## PtZn (P63/mmc)
PBEsol results
formation energy per atom: -0.21 eV per atom

## ordered W<sub>0.5</sub>Mo<sub>0.5</sub>Te<sub>2</sub>, freestanding sheet
PBEsol results
calculated bandgap: 1.15 eV

## Ge<sub>2</sub>Bi<sub>2</sub>SeTe<sub>4</sub> (Cm)
RPBE results
remark: doubtful: the k-points may have missed a band edge, or a crossing of bands
conduction-band effective mass: 0.15 m_0

## Sb2Se2Te, sheet, +3% biaxial strain in its plane
r2SCAN results
VBM depth below vacuum: 5.84 eV